According to LDA, ZnCuAs (No. 216) has an average DOS within approximately ±0.2 eV of the Fermi level of 0.256 states/eV per atom and a mean carrier speed at the Fermi energy of 8.444 10⁵ m/s.
At the HSE06 level, Co substituting for Ti (6-fold site) in TiO (P-62m) (1 in 18) (remark: doubtful: the cell isn't fully relaxed) shows a substitutional energy of 3.56 eV.
According to PET-OMat-S (machine-learned potential), BaKSb (No. 194) has a volume per atom of 39.9 A^3/atom.
At the MACE-MPA-0 (machine-learned potential) level, AlZnBaSi2 (No. 119) (remark: doubtful: it relaxed to a cell whose proportions differ from the given one's by over 8%) shows a heat of formation of -0.27 eV atom⁻¹.
According to PBEsol, Au4RhY5 (No. 123) (remark: without LO-TO splitting) has a maximum zone-center phonon frequency (no LO-TO splitting) of 194 cm^-1.
According to r2SCAN, Li_Mg in Al7Mg2Ba3 (No. 12) (1 out of 6) has an a of 10.38 angstrom, a lattice parameter b of 5.993 angstrom, a unit cell dimension c of 10.13 angstrom, an average nearest-neighbor distance at the 6-coordinate dopant site of 2.884 angstrom and a ΔV/V (per-atom volumes) of -0.420 %.
At the sX-LDA level, a (10-10) slab of BiSrNa (No. 189) (14.4 Å thick film) shows an IP of 3.18 eV.
According to SG4, a neutral Se vacancy (next to 1 Pt and 2 Te) in a sheet of PtTeSe4 (36-atom cell) has an E_vac − E_CBM of 4.42 eV.
According to rev-vdW-DF2, HfMgAs2 (No. 166) (remark: doubtful: it includes the strain energy of another functional's geometry) has a heat of formation of -0.78 eV atom⁻¹.
At the r2SCAN level, Bi2CdCa2 (No. 36) shows a volume per atom of 31.5 A^3/atom.
According to r2SCAN+rVV10+SOC, a (001) slab of Ir4BaGe6 (No. 121) (4.5 Å thick film) has a specific surface energy of 1.50 J m⁻².
According to r2SCAN, Vac_Te^0 (site 3 of 3) in Hf3S2SeTe3 (No. 8) (27-atom host supercell, chemical potentials taken from the elemental phases) (remark: doubtful: it includes the strain energy of another functional's geometry) has a formation energy E_f of 3.09 eV.